First-principles data

Ag1 Au1 K4 P2 in C2/m, neutral phosphorus on the silver site, 32-atom cell by r²SCAN → maximum host-atom displacement Δr_max 0.461 angstrom
P1 Sb2 Sc6 in P-62m, neutral scandium self-interstitial, 27-atom cell by r²SCAN → maximum host-atom displacement Δr_max 0.713 angstrom
In1 Se3 Y1 in R-3, neutral indium self-interstitial, 30-atom cell by r²SCAN → maximum host-atom displacement Δr_max 0.230 angstrom
As2 Cs1 K1 Zn2 in P-3m1, neutral arsenic self-interstitial, 24-atom cell by r²SCAN → maximum host-atom displacement Δr_max 1.155 angstrom
Ca2 N1 Sb1 Zn1 in P4/mmm, neutral calcium monovacancy, 30-atom cell by r²SCAN → maximum host-atom displacement Δr_max 0.711 angstrom
Ba1 Co1 O6 Os1 in P312, neutral hydrogen at an interstitial site, 27-atom cell by r²SCAN → maximum host-atom displacement Δr_max 0.237 angstrom
Al1 Cu2 Se4 Zn1 in I-42m, neutral selenium self-interstitial, 32-atom cell by r²SCAN → maximum host-atom displacement Δr_max 0.998 angstrom
Ag4 Cu3 in R3m, neutral silver self-interstitial, 28-atom cell by r²SCAN → maximum host-atom displacement Δr_max 2.795 angstrom